Ta2Re4W in C2/m was studied in GGA-PBEsol, where its incompressibility equals 324 GPa.

BeZnSn2As4 in #82 was studied in HSE12s, where its computed direct gap E_g,dir equals 1.219 eV.

Within GGA-PBEsol, Ruddlesden–Popper Sr3V2O7 in #139 (remark: doubtful) is found to have a V/N of 12.1 Å³ per atom.

FeCuSbAsS6 in R3 was studied in HSE06 (remark: doubtful: it includes the strain energy of another functional's geometry), where its formation energy per atom equals -0.02 eV atom⁻¹.